{"formula": "Ti-Pd-In compound TiPdIn", "case": "thin (10-10)-oriented layer, about 8 Å thick, with Mg for the outermost In", "xc": "optB88-vdW", "work function Φ [eV]": 4.06}
{"formula": "monoclinic InB4P5", "sg": "Cm, No. 8", "case": "neutral P vacancy (next to 3 B), 30-atom cell", "xc": "r²SCAN", "average displacement of first-nearest-neighbor atoms away from the defect site [angstrom]": 0.206, "maximum displacement of a host atom from its unrelaxed position [angstrom]": 2.107}
{"formula": "Si2CN4", "sg": "Aea2", "case": "Rh substituting for Si, 6.25% Rh", "xc": "r²SCAN", "remark": "doubtful", "calculated largest Eg near the Fermi energy [eV]": 1.786}
{"formula": "cubic Mg2Sc6CO", "sg": "Fm-3m, No. 225", "case": "Zn dopant on a Mg site, 1 in 6", "xc": "LDA", "remark": "doubtful: it includes the strain energy of another functional's geometry", "substitutional energy [eV]": -0.69}
{"formula": "orthorhombic Mn-Ru compound MnRu5", "sg": "Amm2, No. 38", "xc": "PBEsol", "heat of formation [eV/atom]": 0.00}
{"formula": "tetragonal Ba2Al4Si3Ge", "sg": "P-4m2, No. 115", "case": "neutral Si vacancy (5-fold site), 30-atom cell", "xc": "LDA", "electronic density of states near the Fermi level (within about 0.4 eV) [states/eV per atom]": 0.383}
{"formula": "MnGa2SbO8", "sg": "Cmmm", "case": "Si substituting for Ga, 1 in 4", "xc": "PBEsol", "electronic density of states near the Fermi level (within about 0.4 eV) [states/eV per atom]": 0.207, "spin polarization around the Fermi energy [%]": 71.55, "net spin magnetization integrated over the cell [μB]": 5.025, "largest single-site spin moment (m_max) [μB]": 2.331}
{"formula": "orthorhombic Pd-Al compound Pd2Al", "sg": "Pnma, No. 62", "case": "Au dopant on an Al site, 1 in 8", "xc": "HSE06", "remark": "doubtful: it includes the strain energy of another functional's geometry", "substitutional energy [eV]": 2.70}
{"formula": "orthorhombic MgZn3Se2S2", "sg": "Cmm2, No. 35", "xc": "HSE06", "calculated energy band gap [eV]": 2.90}
{"formula": "trigonal Ga2Al2P3Sb", "sg": "P3m1, No. 156", "xc": "PET-OMat-S (machine-learned potential)", "incompressibility [GPa]": 67}
{"formula": "monoclinic scandium bismuth oxide ScBiO3", "sg": "P21/c, No. 14", "case": "(001) facet, 15.0 Å film", "xc": "MACE-MPA-0 (machine-learned potential)", "E_surf [J/m2]": 0.39}
{"formula": "trigonal boron monoselenide", "sg": "P-3m1, No. 164", "case": "freestanding sheet, 2 layers", "xc": "PET-MAD-S 1.6+D3(BJ) (machine-learned potential)", "cleavage energy [J/m2]": 0.37}
{"formula": "rhombohedral zirconium indium nitride Zr2InN", "sg": "R-3m, No. 166", "case": "(11-20) facet, 4.9 Å film", "xc": "r²SCAN", "work function Φ [eV]": 3.50}
{"formula": "monoclinic nickel aluminum phosphide Ni2AlP", "sg": "P21/c, No. 14", "case": "(010) facet, 8.2 Å film", "xc": "HSE06", "remark": "doubtful: it includes the strain energy of another functional's geometry", "E_surf [J/m2]": 1.58}
{"formula": "orthorhombic yttrium platinum silicide Y3Pt2Si3", "sg": "Cmcm, No. 63", "xc": "rev-vdW-DF2", "electronic density of states near the Fermi level (within about 0.4 eV) [states/eV per atom]": 0.401}
{"formula": "monoclinic indium hafnium selenide In2HfSe3", "sg": "P21/m, No. 11", "case": "Zn dopant on an In site (6-fold site), 1 in 8", "xc": "rVV10", "substitutional energy [eV]": 0.92}